Calculated properties

Compound & Space group & Method & Result \\
\hline
Cl6CuK2Rh & No. 225 & r²SCAN & electrons per atom (filled shells, Cl 3p) 5.5; band centre from the valence band top (filled shells, Cl 3p) -2.93 eV \\
AgAmP2Zn & No. 156 & r²SCAN & electrons per atom (filled shells, Am 6d) 2.2; electrons per atom (filled shells, Am 5f) 6.6; band centre from the Fermi level (filled shells, Am 5f) -0.62 eV; electrons per atom (filled shells, Ag 4d) 9.8; band centre from the Fermi level (filled shells, Ag 4d) -4.91 eV; electrons per atom (filled shells, Zn 3d) 10 \\
Cs2I6K3Rb & No. 12 & r²SCAN+rVV10 & electrons per atom (filled shells, Cs 5p) 6.0; band centre from the valence band top (filled shells, Cs 5p) -6.90 eV; electrons per atom (filled shells, Rb 4p) 6.0; band centre from the valence band top (filled shells, Rb 4p) -9.51 eV; electrons per atom (filled shells, K 3p) 6.0; band centre from the valence band top (filled shells, K 3p) -12.24 eV \\
BiO5Y2 & No. 14 & r²SCAN & electrons per atom (filled shells, Y 4d) 1.1; band centre from the Fermi level (filled shells, Y 4d) -2.99 eV; electrons per atom (filled shells, Bi 6s) 1.4; band centre from the Fermi level (filled shells, Bi 6s) -8.83 eV; electrons per atom (filled shells, Bi 6p) 1.3; band centre from the Fermi level (filled shells, Bi 6p) -4.36 eV \\